Calculated properties

| compound | system | theory | remark | ΔE_seg of the lowest-energy segregation site vs. the most stable bulk Cu site (negative = favourable) [eV] |
|---|---|---|---|---|
| Ag at the Σ17 (410)[001] symmetric tilt grain boundary in fcc Cu | number of solute atoms per unit GB area = 1.26 nm⁻² | r2SCAN meta-GGA | this method missed its lab check | -0.87 |